Computed values

According to r2SCAN, a dilute solid solution of aluminum in Co3Ru in P-6m2 (remark: it replaces Ru; with a chemical potential of 0.0 eV for the replaced atom) has a dissolution energy from the elemental solute of -1.30 eV.
At the r2SCAN level, a dilute solid solution of vanadium in Ni3Rh3S8 in R-3m (remark: it replaces Ni; with a chemical potential of -0.58 eV for the replaced atom) shows a dissolution energy from the elemental solute of -2.54 eV.
According to r2SCAN, a dilute solid solution of palladium in C11b WSi2 (remark: it replaces W; with a chemical potential of -0.94 eV for the replaced atom) has a dissolution energy from the elemental solute of 1.14 eV.
At the r2SCAN level, a dilute solid solution of manganese in Nb6Zn7 in R-3m (remark: it replaces Zn; with a chemical potential of -0.38 eV for the replaced atom) shows a dissolution energy from the elemental solute of 0.09 eV.
According to r2SCAN, a dilute solid solution of lanthanum in TiBi2 in Fddd (remark: it replaces Ti; with a chemical potential of -0.48 eV for the replaced atom) has a dissolution energy from the elemental solute of -0.77 eV.
At the r2SCAN level, a dilute solid solution of antimony in o-Fe7C3 in Pnma (remark: it replaces C; with a chemical potential of 0.0 eV for the replaced atom) shows a dissolution energy from the elemental solute of 3.24 eV.
At the r2SCAN level, a dilute solid solution of silicon in Ta5B6 in Cmmm (remark: it replaces B; with a chemical potential of -0.49 eV for the replaced atom) shows a dissolution energy from the elemental solute of 1.49 eV.
At the r2SCAN level, a dilute solid solution of yttrium in Ca5Ir3O12 in P-62m (remark: it replaces Ca; with a chemical potential of -5.61 eV for the replaced atom) shows a dissolution energy from the elemental solute of -7.91 eV.
According to r2SCAN, a dilute solid solution of silver in Ba2Mn3Sb2O2 in I4/mmm (remark: it replaces Mn; with a chemical potential of -0.07 eV for the replaced atom) has a dissolution energy from the elemental solute of 0.03 eV.
At the r2SCAN level, a dilute solid solution of zinc in CaPdSi in P2_1/c (remark: it replaces Si; with a chemical potential of -0.62 eV for the replaced atom) shows a dissolution energy from the elemental solute of -0.08 eV.
At the r2SCAN level, a dilute solid solution of magnesium in D0a Cu3Al (remark: it replaces Al; with a chemical potential of -0.69 eV for the replaced atom) shows a dissolution energy from the elemental solute of -0.02 eV.
At the r2SCAN level, a dilute Cu solute in Ni4B3 in C2/c (remark: it replaces Ni; with a chemical potential of -0.48 eV for the replaced atom) shows a dissolution energy from the elemental solute of 0.35 eV.
At the r2SCAN level, a dilute Al solute in Ni3In in P63/mmc (remark: it replaces In; with a chemical potential of -0.44 eV for the replaced atom) shows a dissolution energy from the elemental solute of -1.55 eV.
According to r2SCAN, a dilute Ga solute in MnAl12 in Im-3 (remark: it replaces Al; with a chemical potential of 0.0 eV for the replaced atom) has a dissolution energy from the elemental solute of 0.07 eV.
According to r2SCAN+rVV10, a dilute Mg solute in pyrite-type PtBi2 in Pa-3 (remark: it replaces Bi; with a chemical potential of -0.26 eV for the replaced atom) has a dissolution energy from the elemental solute of 0.03 eV.
At the r2SCAN level, a dilute Ti solute on Ta's site in δ-TaN in Fm-3m (remark: with a chemical potential of -0.6 eV for the replaced atom) shows a dissolution energy from the elemental solute of -2.89 eV.
At the r2SCAN level, a dilute solid solution of molybdenum in rock salt VN in Fm-3m (remark: it replaces V; with a chemical potential of -1.42 eV for the replaced atom) shows a dissolution energy from the elemental solute of 0.66 eV.
At the r2SCAN level, a dilute solid solution of chromium in cubic perovskite SrNbO3 (remark: it replaces Nb; with a chemical potential of -0.12 eV for the replaced atom) shows a dissolution energy from the elemental solute of 0.14 eV.
According to r2SCAN, a dilute solid solution of silicon in EuCdPb in P6_3mc (remark: it replaces Pb; with a chemical potential of -0.78 eV for the replaced atom) has a dissolution energy from the elemental solute of -0.19 eV.
According to r2SCAN, a dilute solid solution of molybdenum in FeIr3 in Pm-3m (remark: it replaces Fe; with a chemical potential of -0.37 eV for the replaced atom) has a dissolution energy from the elemental solute of -1.66 eV.
According to r2SCAN, a dilute La solute in MnP-type NiSi in Pnma (remark: it replaces Si; with a chemical potential of -0.31 eV for the replaced atom) has a dissolution energy from the elemental solute of 2.16 eV.
According to r2SCAN, a dilute solid solution of aluminum in Nb2CS MAX phase (remark: it replaces S; with a chemical potential of -2.07 eV for the replaced atom) has a dissolution energy from the elemental solute of 0.69 eV.
According to r2SCAN, a dilute solid solution of zinc in TiP-type ZrP (remark: it replaces Zr; with a chemical potential of -2.98 eV for the replaced atom) has a dissolution energy from the elemental solute of 0.52 eV.
At the r2SCAN level, a dilute solid solution of silicon in Cu3Au-type Mn3Ge (remark: it replaces Ge; with a chemical potential of -0.48 eV for the replaced atom) shows a dissolution energy from the elemental solute of -0.79 eV.